formula, system, method, remark, result
"MFM capacitor at V = 0 (film: Pca21 Hf₀.₅Zr₀.₅O₂ (001), both electrodes: TiN (111) with Ti termination)", "8 cation planes thick, ordered alloy, rock-salt TiN strained to the film, abrupt single-domain model, polarization relative to cubic fluorite, 1/6 O removed per outermost cation at the top interface, polarized away from the top interface", PBEsol with a finer k-mesh on r²SCAN+rVV10 geometries, the same calculation in HSE06 missed its lab check; the film became distorted at an interface, electron barrier (interface that the polarization points away from) 0.76 eV; electron barrier (interface that the polarization points toward) 0.30 eV
short-circuited Ru(0001)/HfO₂(111)/Ru(0001) capacitor with a polar Pca2_1 film, "6 cation planes thick, hcp Ru strained to fit the film, abrupt single-domain model, polarization counted from cubic fluorite, with 1/2 O removed for each outermost cation at its top interface, polarized toward the top interface", HSE06 band edges on the r²SCAN+rVV10 line-up, this method missed its lab check, electron barrier (interface that the polarization points away from) 2.43 eV; electron barrier (interface that the polarization points toward) 2.26 eV; hole barrier (interface that the polarization points away from) 3.67 eV; hole barrier (interface that the polarization points toward) 3.84 eV
polar tetragonal (P4mm) PbZr₀.₅Ti₀.₅O₃(001) slab between the (001) faces of two short-circuited rhodium electrodes, "16 cation planes thick, ending in (Zr,Ti)O2 below and PbO above, ordered alloy, fcc Rh strained to fit the film, single domain, polarized toward the top interface", r²SCAN+rVV10, the same calculation in HSE06 missed its lab check; the electrode is strained by up to 6.0%, electron barrier (interface that the polarization points away from) 1.52 eV; electron barrier (interface that the polarization points toward) 1.26 eV; hole barrier (interface that the polarization points away from) 1.29 eV; hole barrier (interface that the polarization points toward) 1.55 eV
shorted capacitor of polar (Pca21) Hf0.5Zr0.5O2 (001) on Ti-ended TiN(111) and under RuAl(110), "8 cation planes thick, ordered alloy, rock-salt TiN and CsCl-type RuAl strained to fit the film, abrupt single-domain model, polarization counted from cubic fluorite, polarized away from the top interface", TASK on r²SCAN+rVV10 geometries, the same calculation in HSE06 missed its lab check; the film became distorted at an interface, electron barrier (interface that the polarization points away from) 1.83 eV; electron barrier (interface that the polarization points toward) 0.51 eV; hole barrier (interface that the polarization points away from) 3.46 eV; hole barrier (interface that the polarization points toward) 4.78 eV
short-circuited W(110)/Hf₀.₅Zr₀.₅O₂(001)/W(110) capacitor with a polar Pca2_1 film, "8 cation layers thick, ordered cation sublattice, bcc W matched to the film's in-plane cell, single-domain model with abrupt interfaces, polarization taken relative to cubic fluorite, Ru-substituted first electrode plane at the top interface, polarization pointing toward that interface", PBEsol on r²SCAN+rVV10 geometries, the same calculation in HSE06 missed its lab check; an electrode reconstructed, electron barrier (interface that the polarization points away from) 1.36 eV; electron barrier (interface that the polarization points toward) 2.18 eV; hole barrier (interface that the polarization points away from) 2.71 eV; hole barrier (interface that the polarization points toward) 1.88 eV
short-circuited Ru(0001)/Hf₀.₅Zr₀.₅O₂(111)/Ru(0001) capacitor with a polar Pca2_1 film, "6 cation planes thick, ordered alloy, hcp Ru strained to fit the film, abrupt single-domain model, polarization counted from cubic fluorite, with Sr in place of all the outermost cations and 1 O removed for each outermost cation at its top interface, polarized toward the top interface", PBEsol on r²SCAN+rVV10 geometries, "the same calculation in HSE06 missed its lab check; rough, as the potential in the film isn't linear", electron barrier (interface that the polarization points away from) 1.42 eV; electron barrier (interface that the polarization points toward) 2.42 eV; hole barrier (interface that the polarization points away from) 2.68 eV; hole barrier (interface that the polarization points toward) 1.68 eV
a shorted capacitor of polar (Pca21) HfO2 (001) between Mo(110) electrodes, "8 cation planes thick, bcc Mo strained to fit the film, abrupt single-domain model, polarization counted from cubic fluorite, with 1 O added for each outermost cation at its top interface, polarized away from the top interface", HSE06 band edges on the r²SCAN+rVV10 line-up, this method missed its lab check, electron barrier (interface that the polarization points away from) 2.75 eV; electron barrier (interface that the polarization points toward) 2.74 eV; hole barrier (interface that the polarization points away from) 3.38 eV; hole barrier (interface that the polarization points toward) 3.39 eV
shorted MIM capacitor with a wurtzite Al₀.₆₇Sc₀.₃₃N(0001) dielectric and Mo(110) electrodes, "8 cation planes thick, ordered alloy with zigzag chains of the rarer cation, bcc Mo strained to fit the film, abrupt single-domain model, with 1 N removed and 1 O added for each outermost cation at its top interface, polarized toward the top interface", LDA on r²SCAN+rVV10 geometries, the same calculation in HSE06 missed its lab check, electron barrier (interface that the polarization points away from) 0.61 eV; electron barrier (interface that the polarization points toward) 0.61 eV; hole barrier (interface that the polarization points away from) 2.05 eV; hole barrier (interface that the polarization points toward) 2.05 eV
TiN(001)/P4mm-PbZr₀.₅Ti₀.₅O₃(001)/TiN(001) capacitor under short-circuit boundary conditions, "16 cation planes thick, ending in (Zr,Ti)O2 below and PbO above, ordered alloy, rock-salt TiN strained to fit the film, abrupt single-domain model, polarized away from the top interface", LDA on r²SCAN+rVV10 geometries, "the same calculation in HSE06 missed its lab check; the electrode is strained by up to 5.5%; sensitive to spin; carriers spilled into the film in r2SCAN+rVV10, so barriers and fields reflect a pinned band edge, not the interface; electrons in the film probably pin an interface's barrier", electron barrier (interface that the polarization points away from) 0.04 eV; electron barrier (interface that the polarization points toward) -0.30 eV; hole barrier (interface that the polarization points away from) 2.30 eV; hole barrier (interface that the polarization points toward) 2.63 eV
a shorted capacitor of tetragonal (P4mm) PbZr0.5Ti0.5O3 (001) between V(001) electrodes, "16 cation planes thick, ending in (Zr,Ti)O2 below and PbO above, ordered alloy, bcc V strained to fit the film, single domain, polarized away from the top interface", r²SCAN+rVV10, "the same calculation in HSE06 missed its lab check; the electrode is strained by up to 5.3%; an interface reacted; carriers spilled into the film in r2SCAN+rVV10, so barriers and fields reflect a pinned band edge, not the interface", electron barrier (interface that the polarization points away from) 1.26 eV; electron barrier (interface that the polarization points toward) -0.31 eV; hole barrier (interface that the polarization points away from) 1.57 eV; hole barrier (interface that the polarization points toward) 3.14 eV
TiN(001)/P4mm-KNbO₃(001)/TiN(001) capacitor under short-circuit boundary conditions, "16 cation planes thick, ending in NbO2 below and KO above, rock-salt TiN strained to fit the film, started as one domain, polarized toward the top interface, polarity named as it started", PBEsol with a finer k-mesh on r²SCAN+rVV10 geometries, "the same calculation in HSE06 missed its lab check; the electrode is strained by up to 6.0%; the film split into two opposed domains, so its polarization and field are only means; carriers spilled into the film in r2SCAN+rVV10, so barriers and fields reflect a pinned band edge, not the interface; rough, as the potential in the film isn't linear", electron barrier (interface that the polarization points away from) -0.27 eV; electron barrier (interface that the polarization points toward) -0.61 eV; hole barrier (interface that the polarization points away from) 1.76 eV; hole barrier (interface that the polarization points toward) 2.10 eV
a shorted capacitor of tetragonal (P4mm) BaTiO3 (001) on SrO-ended SrRuO3(001) and under Al(001), "17 cation planes thick, ending in TiO2, cubic perovskite SrRuO3 and fcc Al strained to fit the film, abrupt single-domain model, polarized away from the top interface", HSE06 band edges on the r²SCAN+rVV10 line-up, "this method missed its lab check; an electrode reconstructed; sensitive to spin; carriers spilled into the film in r2SCAN+rVV10, so barriers and fields reflect a pinned band edge, not the interface", electron barrier (interface that the polarization points away from) 0.10 eV; electron barrier (interface that the polarization points toward) 0.50 eV; hole barrier (interface that the polarization points away from) 3.24 eV; hole barrier (interface that the polarization points toward) 2.84 eV
short-circuited TiN(111)/wz-Al₀.₆₇Sc₀.₃₃N(0001)/TiN(111) heterostructure with each electrode terminated by its Ti plane, "8 cation planes thick, ordered alloy with zigzag chains of the rarer cation, rock-salt TiN strained to fit the film, single domain, with In in place of all the outermost cations at its top interface, polarized toward the top interface", RPBE on r²SCAN+rVV10 geometries, the same calculation in HSE06 missed its lab check; the electrode is strained by up to 5.6%; an interface reacted, electron barrier (interface that the polarization points away from) 0.41 eV; electron barrier (interface that the polarization points toward) 0.98 eV; hole barrier (interface that the polarization points away from) 2.47 eV; hole barrier (interface that the polarization points toward) 1.90 eV
short-circuited Ru(0001)/ZrO₂(111)/Ru(0001) capacitor with a polar Pca2_1 film, "6 cation planes thick, hcp Ru strained to fit the film, abrupt single-domain model, polarization counted from cubic fluorite, with 1/2 O added and 1/2 H added for each outermost cation at its top interface, polarized toward the top interface", LDA on r²SCAN+rVV10 geometries, the same calculation in HSE06 missed its lab check, electron barrier (interface that the polarization points away from) 1.41 eV; electron barrier (interface that the polarization points toward) 1.94 eV; hole barrier (interface that the polarization points away from) 2.39 eV; hole barrier (interface that the polarization points toward) 1.86 eV
a shorted capacitor of wurtzite Zn0.67Mg0.33O (0001) between Ru(0001) electrodes, "8 cation planes thick, ordered alloy with zigzag chains of the rarer cation, hcp Ru strained to fit the film, abrupt single-domain model", RPBE on r²SCAN+rVV10 geometries, "the same calculation in HSE06 missed its lab check; a band edge is near the Fermi level in r2SCAN+rVV10, so carriers may spill into the film", electron barrier (interface that the polarization points away from) -0.36 eV; electron barrier (interface that the polarization points toward) 0.64 eV; hole barrier (interface that the polarization points away from) 2.17 eV; hole barrier (interface that the polarization points toward) 1.18 eV
short-circuited NiAl(001)/wz-Ga₀.₆₇Sc₀.₃₃N(0001)/NiAl(001) heterostructure with each electrode terminated by its Al plane, "monodomain layer 8 cation planes thick, lower-fraction cation ordered into zigzag chains, abrupt junctions, NiAl (CsCl prototype) strained to be commensurate with the layer", LDA on r²SCAN+rVV10 geometries, the same calculation in HSE06 missed its lab check, electron barrier (interface that the polarization points away from) 0.68 eV; electron barrier (interface that the polarization points toward) 1.61 eV; hole barrier (interface that the polarization points away from) 2.42 eV; hole barrier (interface that the polarization points toward) 1.49 eV